zinc sulfide (No. 216), Mg substituting for Zn at the S core of a 30° Shockley partial, Burgers vector 1/6⟨112⟩, line along ⟨110⟩, glide plane (111), core structure: glide set, unreconstructed, one defect per 15.2 Å of line / r²SCAN / nearest-neighbour distance of Mg in the bulk, charge state 0 2.42 angstrom / q_Löwdin(Mg), bulk, defect charge 0 1.45 e / V_rel in bulk (charge state 0) 5.9 Å3